First-principles data

Crystal, Symmetry, System, Method, Remark, Result, experiment
Ba1 H8 Mg2 Os1, "P42/mmc, no. 131", -, DFT (r2SCAN), has imaginary modes, most imaginary phonon frequency -32 cm-1; highest phonon frequency 2077 cm-1, -
TiP2S6, Fdd2, -, r²SCAN+SOC, -, undoped conductivity over relaxation time (900 K) 0.00049 ×10¹⁸ per Ω m s, -
monoclinic ZrO2, P21/c, -, DFT (r2SCAN), -, strongest infrared line 310 cm-1; strongest infrared line's intensity 813 km/mol; total infrared intensity 3783 km/mol; highest polar longitudinal frequency 806 cm-1, "ZrO2 (fluorite, Fm-3m): zone-centre LO phonon 680 cm⁻¹"
RbCaBr3, Pnma, holes, r²SCAN+SOC, -, Seebeck coefficient at 900 K (doping 1e+18 per cm³) 812 μV/K; Seebeck coefficient at 900 K (doping 1e+19 per cm³) 614 μV/K; Seebeck coefficient at 900 K (doping 1e+20 per cm³) 416 μV/K; Seebeck coefficient at 900 K (doping 1e+21 per cm³) 223 μV/K, -
Ca1 O7 Si2 Ti1, "C2, no. 5", -, DFT (r2SCAN), signs depend on the cell's orientation, piezoelectric strain coefficient (d14) 32.0 pC/N; piezoelectric strain coefficient (d16) 9.0 pC/N; piezoelectric strain coefficient (d21) 0.4 pC/N; piezoelectric strain coefficient (d22) 0.0 pC/N; piezoelectric strain coefficient (d23) -2.8 pC/N; piezoelectric strain coefficient (d25) 0.7 pC/N, -
Sr3TiGe2O9, P-3m1, at 300 K, DFT (r2SCAN), -, frequency below which heat is carried (50%) 105 cm-1; frequency below which heat is carried (90%) 315 cm-1, -
Ca2 O20 Si8 Th1, "I422, no. 97", -, DFT (r2SCAN), -, largest shear thickness coupling k2 0.1 %; largest clamped film e31f 0.11 C/m²; largest harvesting figure 0.18 GPa, -
Cl6 Fr2 V1, "I4/mmm, no. 139", for T = 300 K, r²SCAN+U+rVV10, -, lattice thermal conductivity 0.96 W/(m K); isotopically pure lattice thermal conductivity 0.97 W/(m K); lattice thermal conductivity in 100 nm grains 0.75 W/(m K); lattice thermal diffusivity 0.74 mm²/s; isochoric heat capacity 1.30 MJ/(m³ K); heat capacity weighted anharmonic linewidth percent of frequency 6.5, -
Ca2PdGe3, P6/mmm, -, DFT (r2SCAN), -, highest phonon energy 33 meV, -
Mg2 O1 S1, "Pmmn, no. 59", -, DFT (r2SCAN), -, nearest neighbours (Mg–O) 2.01 Å; nearest neighbours (Mg–S) 2.55 Å, -
dilithium peroxide, "Pnma, no. 62", for T = 300 K, DFT (r2SCAN), -, median free path (heat carriers) 7.5 nm; median speed (heat carriers) 6.1 km/s; median lifetime (heat carriers) 1.3 ps, -
indium sulphide, "I41md, no. 109", p-type carriers, r²SCAN+SOC, -, Seebeck coefficient at 600 K (doping 1e+18 per cm³) 720 μV/K; Seebeck coefficient at 600 K (doping 1e+19 per cm³) 522 μV/K; Seebeck coefficient at 600 K (doping 1e+20 per cm³) 326 μV/K; Seebeck coefficient at 600 K (doping 1e+21 per cm³) 140 μV/K, -